Simulation summary

| Compound | System | Theory | Remark | s-like net spin within the atom's PAW radius [electrons] | p-projected spin density integrated over the atomic PAW sphere [electrons] |
|---|---|---|---|---|---|
| low-density amorphous InGaZnO4 (5.24 g/cm³) | O atom (neighbours Zn at 1.87 Å (which has 4 O), Zn at 1.97 Å (4 O), In at 2.06 Å (5 O); 2.54 Å from the defect) at interstitial H (charge 0; as H on metal; nearest metals Zn at 1.7 Å, In at 2.2 Å, Zn at 2.5 Å, Ga at 2.8 Å and In at 3.1 Å) | DFT-r2SCAN | a learned potential made the glass; the structure isn't a minimum in HSE06; this form is never the stable one in HSE06 | 0.003 | 0.090 |